According to DFT-r2SCAN, W3As4 (C2/m, monoclinic) has a theoretical band gap in the presence of spin-orbit coupling of 0.00 eV.
According to DFT-r2SCAN, Hf2ZnAl (Amm2) has a theoretical band gap in the presence of spin-orbit coupling of 0.00 eV.
At the DFT-r2SCAN level, BaAu3GaAl (Cmcm, orthorhombic) shows a theoretical band gap in the presence of spin-orbit coupling of 0.00 eV.
At the DFT-HSE06 level, Sr2Pd3GeSb4 (P-4m2, tetragonal) shows a theoretical band gap in the presence of spin-orbit coupling of 0.00 eV.